DFT results

When NaCd2GaO4 (space group I-42m) is calculated with MACE-MPA-0 (machine-learned potential), the atomic volume is 15 Å³ per atom.